Simulation summary

We ran r²SCAN on tetragonal La-Au-Ga compound La5Au2Ga in I4/mcm and found that its lanthanum 5d density of states at the Fermi energy per eV per lanthanum atom is 1.02, its lanthanum 4f density of states at the Fermi energy per eV per lanthanum atom is 0.13, its gold 5d density of states at the Fermi energy per eV per gold atom is 0.091, its gallium 4s density of states at the Fermi energy per eV per gallium atom is 0.050 and its gallium 4p density of states at the Fermi energy per eV per gallium atom is 0.68.
When rhombohedral Th-Mg-Rh compound ThMg3Rh4 in R-3m is calculated with r²SCAN, the thorium 6d density of states at the Fermi energy per eV per thorium atom is 0.30, the thorium 5f density of states at the Fermi energy per eV per thorium atom is 0.068 and the rhodium 4d density of states at the Fermi energy per eV per rhodium atom is 0.28.
We ran r²SCAN on LaMgAu2Zn in I-4m2 and found that its lanthanum 5d density of states at the Fermi energy per eV per lanthanum atom is 1.07, its lanthanum 4f density of states at the Fermi energy per eV per lanthanum atom is 0.14, its gold 5d density of states at the Fermi energy per eV per gold atom is 0.065 and its zinc 3d density of states at the Fermi energy per eV per zinc atom is 0.006.
When Zr6As2S in C2/m is calculated with r²SCAN, the zirconium 4d density of states at the Fermi energy per eV per zirconium atom is 0.94, the arsenic 4s density of states at the Fermi energy per eV per arsenic atom is 0.018, the arsenic 4p density of states at the Fermi energy per eV per arsenic atom is 0.077 and the sulfur 3p density of states at the Fermi energy per eV per sulfur atom is 0.066.
When monoclinic Ni-Ir-Zn compound Ni2IrZn in Cm is calculated with r²SCAN, the nickel 3d density of states at the Fermi energy per eV per nickel atom is 0.78, the iridium 5d density of states at the Fermi energy per eV per iridium atom is 1.14 and the zinc 3d density of states at the Fermi energy per eV per zinc atom is 0.013.
We ran r²SCAN on Fe6RhPt5 in Immm and found that its iron 3d density of states at the Fermi energy per eV per iron atom is 0.97, its rhodium 4d density of states at the Fermi energy per eV per rhodium atom is 0.43 and its platinum 5d density of states at the Fermi energy per eV per platinum atom is 0.25.
When cubic Ir-Zn compound IrZn6 in Fm-3m is calculated with r²SCAN, the iridium 5d density of states at the Fermi energy per eV per iridium atom is 0.47 and the zinc 3d density of states at the Fermi energy per eV per zinc atom is 0.007.
We ran r²SCAN on orthorhombic V-Mo-Al compound V6MoAl in Amm2 and found that its vanadium 3d density of states at the Fermi energy per eV per vanadium atom is 1.22, its molybdenum 4d density of states at the Fermi energy per eV per molybdenum atom is 0.51 and its aluminum 3p density of states at the Fermi energy per eV per aluminum atom is 0.31.
We ran r²SCAN+rVV10 on Tb5CuBi3 in P-62m and found that its terbium 5d density of states at the Fermi energy per eV per terbium atom is 1.18, its copper 3d density of states at the Fermi energy per eV per copper atom is 0.10, its bismuth 6s density of states at the Fermi energy per eV per bismuth atom is 0.012 and its bismuth 6p density of states at the Fermi energy per eV per bismuth atom is 0.085.
We ran r²SCAN+rVV10 on monoclinic Sn6SeS5 in C2/m and found that its tin 5s density of states at the Fermi energy per eV per tin atom is 0.001, its tin 5p density of states at the Fermi energy per eV per tin atom is 0.002, its selenium 4p density of states at the Fermi energy per eV per selenium atom is 0.001 and its sulfur 3p density of states at the Fermi energy per eV per sulfur atom is 0.001.
When orthorhombic Sr-Cu-Ag compound SrCu4Ag in Cmmm is calculated with r²SCAN, the strontium 4d density of states at the Fermi energy per eV per strontium atom is 0.65, the copper 3d density of states at the Fermi energy per eV per copper atom is 0.10 and the silver 4d density of states at the Fermi energy per eV per silver atom is 0.059.
When Pd6Ge2As in P-62m is calculated with r²SCAN, the palladium 4d density of states at the Fermi energy per eV per palladium atom is 0.12, the germanium 4s density of states at the Fermi energy per eV per germanium atom is 0.055, the germanium 4p density of states at the Fermi energy per eV per germanium atom is 0.23, the arsenic 4s density of states at the Fermi energy per eV per arsenic atom is 0.033 and the arsenic 4p density of states at the Fermi energy per eV per arsenic atom is 0.20.
When orthorhombic Ta-Nb-Pd compound Ta3Nb4Pd in Pmmm is calculated with r²SCAN, the tantalum 5d density of states at the Fermi energy per eV per tantalum atom is 0.76, the niobium 4d density of states at the Fermi energy per eV per niobium atom is 0.87 and the palladium 4d density of states at the Fermi energy per eV per palladium atom is 0.35.
We ran r²SCAN on Ni2SnGe in P-6m2 and found that its nickel 3d density of states at the Fermi energy per eV per nickel atom is 0.49, its tin 5s density of states at the Fermi energy per eV per tin atom is 0.053, its tin 5p density of states at the Fermi energy per eV per tin atom is 0.32, its germanium 4s density of states at the Fermi energy per eV per germanium atom is 0.049 and its germanium 4p density of states at the Fermi energy per eV per germanium atom is 0.41.
We ran r²SCAN on tetragonal scandium titanium nitride Sc2TiN3 in I4/mmm and found that its scandium 3d density of states at the Fermi energy per eV per scandium atom is 0.20, its titanium 3d density of states at the Fermi energy per eV per titanium atom is 0.71 and its nitrogen 2p density of states at the Fermi energy per eV per nitrogen atom is 0.070.
We ran r²SCAN on MgHf2MnIr2Al2 in P-4m2 and found that its hafnium 5d density of states at the Fermi energy per eV per hafnium atom is 0.19, its manganese 3d density of states at the Fermi energy per eV per manganese atom is 0.54, its iridium 5d density of states at the Fermi energy per eV per iridium atom is 0.077 and its aluminum 3p density of states at the Fermi energy per eV per aluminum atom is 0.066.
We ran r²SCAN on Nb2Rh3Pd3 in Pmmm and found that its niobium 4d density of states at the Fermi energy per eV per niobium atom is 0.23, its rhodium 4d density of states at the Fermi energy per eV per rhodium atom is 0.61 and its palladium 4d density of states at the Fermi energy per eV per palladium atom is 0.39.
We ran r²SCAN on tetragonal Pd-Pt-Al compound PdPt9Al2 in P4/mmm and found that its palladium 4d density of states at the Fermi energy per eV per palladium atom is 0.75, its platinum 5d density of states at the Fermi energy per eV per platinum atom is 0.93 and its aluminum 3p density of states at the Fermi energy per eV per aluminum atom is 0.11.
We ran r²SCAN on rhombohedral scandium hafnium zirconium nitride ScHf3Zr3N8 in R-3m and found that its scandium 3d density of states at the Fermi energy per eV per scandium atom is 0.037, its hafnium 5d density of states at the Fermi energy per eV per hafnium atom is 0.17, its zirconium 4d density of states at the Fermi energy per eV per zirconium atom is 0.27 and its nitrogen 2p density of states at the Fermi energy per eV per nitrogen atom is 0.056.
We ran r²SCAN on orthorhombic Sc-Ir-Cu compound Sc3IrCu in Cmcm and found that its scandium 3d density of states at the Fermi energy per eV per scandium atom is 0.72, its iridium 5d density of states at the Fermi energy per eV per iridium atom is 0.23 and its copper 3d density of states at the Fermi energy per eV per copper atom is 0.14.
When tetragonal Mg-V-Ir compound MgV2Ir3 in P4/mmm is calculated with r²SCAN, the vanadium 3d density of states at the Fermi energy per eV per vanadium atom is 0.95 and the iridium 5d density of states at the Fermi energy per eV per iridium atom is 0.34.
We ran r²SCAN on cubic Mo-Fe-Pt compound MoFe4Pt in F-43m and found that its molybdenum 4d density of states at the Fermi energy per eV per molybdenum atom is 0.71, its iron 3d density of states at the Fermi energy per eV per iron atom is 0.55 and its platinum 5d density of states at the Fermi energy per eV per platinum atom is 0.20.
When tetragonal Ba-Ga-Sn compound BaGa2Sn6 in P4/mmm is calculated with r²SCAN, the barium 5d density of states at the Fermi energy per eV per barium atom is 0.39, the gallium 4s density of states at the Fermi energy per eV per gallium atom is 0.12, the gallium 4p density of states at the Fermi energy per eV per gallium atom is 0.28, the tin 5s density of states at the Fermi energy per eV per tin atom is 0.087 and the tin 5p density of states at the Fermi energy per eV per tin atom is 0.37.
We ran r²SCAN on Zr6Pt2P in P-62m and found that its zirconium 4d density of states at the Fermi energy per eV per zirconium atom is 0.99, its platinum 5d density of states at the Fermi energy per eV per platinum atom is 0.27 and its phosphorus 3p density of states at the Fermi energy per eV per phosphorus atom is 0.088.
When tetragonal uranium platinum copper silicide U2PtCu3Si4 in P-4m2 is calculated with r²SCAN, the uranium 6d density of states at the Fermi energy per eV per uranium atom is 0.31, the uranium 5f density of states at the Fermi energy per eV per uranium atom is 1.09, the platinum 5d density of states at the Fermi energy per eV per platinum atom is 0.12, the copper 3d density of states at the Fermi energy per eV per copper atom is 0.049 and the silicon 3p density of states at the Fermi energy per eV per silicon atom is 0.13.
When tetragonal Sr-Ag-Zn-Al compound Sr2Ag3ZnAl4 in P-4m2 is calculated with r²SCAN, the strontium 4d density of states at the Fermi energy per eV per strontium atom is 0.56, the silver 4d density of states at the Fermi energy per eV per silver atom is 0.061, the zinc 3d density of states at the Fermi energy per eV per zinc atom is 0.013 and the aluminum 3p density of states at the Fermi energy per eV per aluminum atom is 0.58.
We ran r²SCAN on Zr2Ir2Ga in C2/c and found that its zirconium 4d density of states at the Fermi energy per eV per zirconium atom is 0.90, its iridium 5d density of states at the Fermi energy per eV per iridium atom is 0.37, its gallium 4s density of states at the Fermi energy per eV per gallium atom is 0.037 and its gallium 4p density of states at the Fermi energy per eV per gallium atom is 0.43.
We ran r²SCAN on monoclinic magnesium palladium phosphide MgPd8P2 in C2/m and found that its palladium 4d density of states at the Fermi energy per eV per palladium atom is 0.22 and its phosphorus 3p density of states at the Fermi energy per eV per phosphorus atom is 0.37.
When monoclinic Sr4CaYCu4Ga2O14 in C2 is calculated with r²SCAN, the oxygen 2p density of states at the Fermi energy per eV per oxygen atom is 0.11.
We ran r²SCAN on hexagonal Sc-Pt-Au-In compound Sc3Pt2AuIn3 in P-62m and found that its scandium 3d density of states at the Fermi energy per eV per scandium atom is 0.60, its platinum 5d density of states at the Fermi energy per eV per platinum atom is 0.13, its gold 5d density of states at the Fermi energy per eV per gold atom is 0.037, its indium 5s density of states at the Fermi energy per eV per indium atom is 0.012 and its indium 5p density of states at the Fermi energy per eV per indium atom is 0.28.
We ran r²SCAN on monoclinic strontium platinum fluoride SrPtF5 in C2/c and found that its strontium 4d density of states at the Fermi energy per eV per strontium atom is 0.005, its platinum 5d density of states at the Fermi energy per eV per platinum atom is 0.56 and its fluorine 2p density of states at the Fermi energy per eV per fluorine atom is 0.048.
When Pt7Zn3 in C2/m is calculated with r²SCAN, the platinum 5d density of states at the Fermi energy per eV per platinum atom is 0.75 and the zinc 3d density of states at the Fermi energy per eV per zinc atom is 0.010.